formula  case  functional  remark  result
amorphous HfO2 surface bearing 6.7 OH groups per nm²  reaction pyrrole → NC4H4* + H* (by N-H scission), surface cell area 1.19 nm², p = 10 Pa  transition-state theory on r2SCAN+rVV10  this method missed its lab check on sticking probabilities; a higher saddle may lie on the way; an approximate top, which may be no true saddle; one patch of a glass that a learned potential made; with estimated vibrations  log10 of the prefactor of the reaction from the adsorbed state in s⁻¹ (250 °C) 11.6; log10 of the rate constant of the reaction from the adsorbed state in s⁻¹ (250 °C) 6.8
amorphous SiO2 surface bearing 4.1 OH groups per nm²  reaction O-H* + MoF6 → O-MoF5* + HF at a full inhibitor layer of butylphosphonic acid (bound by BuPO3H2 + OH* → PC4H10O3* + H2O; 3.4 per nm²), less one molecule per cell,, surface cell area 1.45 nm², p = 10 Pa  transition-state theory on r2SCAN+rVV10  not checked against measurements; an unconfirmed saddle; one patch of a glass that a learned potential made; the slab has a lower form; with estimated vibrations  log10 of the prefactor of the reaction from the adsorbed state in s⁻¹ (400 °C) 13.2; log10 of the rate constant of the reaction from the adsorbed state in s⁻¹ (400 °C) 2.7
clean Cu(111)  reaction [C6H4N3]* + HfCp(NMe2)3 → NMe2* + [C6H4N3]Hf(C5H5)(NMe2)2* (HfCp(NMe2)3 = (cyclopentadienyl)tris(dimethylamido)hafnium) at a full inhibitor layer of benzotriazole (bound by benzotriazole → C6H4N3* + ½ H2; 4.7 per nm²), surface cell area 1.48 nm², p = 10 Pa  transition-state theory on r2SCAN+rVV10  not checked against measurements; a structure isn't fully relaxed; a surface atom is drawn up, over an unknown barrier; from a constrained structure, not a true saddle; with estimated vibrations  log10 of the prefactor of the reaction from the adsorbed state in s⁻¹ (250 °C) 9.8; log10 of the rate constant of the reaction from the adsorbed state in s⁻¹ (250 °C) -55.1
clean Ru(0001)  reaction TiCl4 → TiCl3* + Cl* at a full inhibitor layer of acetic acid (bound by AcOH → C2H3O2* + ½ H2; 7.6 per nm²), surface cell area 1.57 nm², p = 10 Pa  transition-state theory on r2SCAN+rVV10  not checked against measurements; the adsorbed precursor is ionized, so this holds only at about one per cell; the inhibitors move aside, over an unknown barrier; with estimated vibrations  log10 of the prefactor of the reaction from the adsorbed state in s⁻¹ (250 °C) 11.7; log10 of the rate constant of the reaction from the adsorbed state in s⁻¹ (250 °C) -9.1
clean W(110)  reaction Ru(EtCp)2 → Ru(EtCp)* + EtCp* (Ru(EtCp)2 = bis(ethylcyclopentadienyl)ruthenium), surface cell area 1.13 nm², p = 10 Pa  transition-state theory on r2SCAN+rVV10  this method missed its lab check on sticking probabilities; a higher saddle may lie on the way; crowded by its periodic images; the adsorbed molecule has a nearly broken bond; with estimated vibrations  log10 of the prefactor of the reaction from the adsorbed state in s⁻¹ (250 °C) 13.3; log10 of the rate constant of the reaction from the adsorbed state in s⁻¹ (250 °C) 4.5
amorphous Si3N4 surface with 4.3 NH2 nm⁻² and 4.3 NH nm⁻²  reaction Ru(tmm)(CO)3 → Ru(tmm)(CO)2* + CO (Ru(tmm)(CO)3 = tricarbonyl(trimethylenemethane)ruthenium) at a full inhibitor layer of butanoic acid (bound by nPrCOOH + NH2* → C4H7O2* + NH3; 4.3 per nm²), less one molecule per cell,, surface cell area 1.16 nm², p = 10 Pa  transition-state theory on r2SCAN+rVV10  not checked against measurements; its edge-sharing tetrahedra may be unusually reactive; one patch of a glass that a learned potential made; the slab has a lower form; with estimated vibrations  log10 of the prefactor of the reaction from the adsorbed state in s⁻¹ (250 °C) 13.5; log10 of the rate constant of the reaction from the adsorbed state in s⁻¹ (250 °C) -7.4
amorphous Al2O3 surface bearing 7.2 OH groups per nm²  reaction O-[C5H15N2Si]* + MoO2Cl2 → O-MoO2Cl* + [C5H15N2Si]Cl at a full inhibitor layer of tris(dimethylamino)(methyl)silane (bound by SiMe(NMe2)3 + H* → SiC5H15N2* + C2H7N; 1.8 per nm²), less one molecule per cell,, surface cell area 1.11 nm², p = 10 Pa  transition-state theory on r2SCAN+rVV10  not checked against measurements; an unconfirmed saddle; one patch of a glass that a learned potential made; the slab has a lower form; with estimated vibrations  log10 of the prefactor of the reaction from the adsorbed state in s⁻¹ (400 °C) 13.2; log10 of the rate constant of the reaction from the adsorbed state in s⁻¹ (400 °C) 4.5
TiN (100), bare  reaction Mo(cht)(CO)3 → C10H7MoO3* + H* (by C-H scission, with the H going to the surface's N; Mo(cht)(CO)3 = tricarbonyl(cycloheptatriene)molybdenum), surface cell area 1.16 nm², p = 10 Pa  transition-state theory on r2SCAN+rVV10  this method missed its lab check on sticking probabilities; the adsorbed molecule has a nearly broken bond; with estimated vibrations  log10 of the prefactor of the reaction from the adsorbed state in s⁻¹ (250 °C) 12.3; log10 of the rate constant of the reaction from the adsorbed state in s⁻¹ (250 °C) -3.9